enol of 2,4-pentanedione on the clean ruthenium (0001) surface, molecular adsorption, coverage 0.99 nm⁻² by rev-vdW-DF2 → shortest bond from adsorbate C to surface Ru 2.18 Å